BiTeCl (P6$_{3}$mc) / HSEsol / volume: 33 Å³ per atom